crystal	space group	functional	density [g/cm³]	energy above competing phases [meV/atom]	cohesive energy [eV/atom]
monoclinic As2SeS2	P21/c	r2SCAN+rVV10	4.04	20	3.15